Computed values

crystal & case & theory & remark & calculated mean energy of the majority-spin Pb s level in the gap above the valence band edge [eV] & calculated majority-spin Pb s gap-level bottom above the VBM [eV] & calculated upper edge of the majority-spin lead s level in the band gap above the valence-band maximum [eV] & occupancy of the majority-spin in-gap Pb s level [%] & Pb site projection of the spin-majority Pb s-derived gap state [%] \\
\hline
Pb-doped InGaZnO4 (R3m, 11.1% of In sites substituted, 1.4×10²¹ cm⁻³) & gallium and zinc occupying different crystal layers, neutral dopant superlattice, r2SCAN cell parameters of the undoped host, SOC excluded & LAK on r²SCAN geometries & not checked against measurements; its carriers are neither clearly free nor bound & 1.41 & 1.31 & 1.47 & 97 & 34 \\